Computed values

* HfZr3C4 (space group R-3m): r2SCAN meta-GGA volume 13 Å³ per atom
* Ge2Se3 (space group R-3m, #166): optB86b-vdW volume 22 Å³ per atom